Simulation summary

compound, space group, method, result
ScZr₂Ru₃, "P4/mmm, No. 123", r²SCAN, ρλ along the worst axis 15.8 ×10⁻¹⁶ Ω m²
FeNiPd₁₄, "Amm2, No. 38", r²SCAN, ρλ along the worst axis 14.0 ×10⁻¹⁶ Ω m²; transport spin polarization 33 %
Li₂PtP₂, "P4/mbm, No. 127", r²SCAN, ρλ along the worst axis 35.8 ×10⁻¹⁶ Ω m²
LaY₂ScIn₄, "R3̄m, No. 166", r²SCAN, ρλ along the worst axis 22.1 ×10⁻¹⁶ Ω m²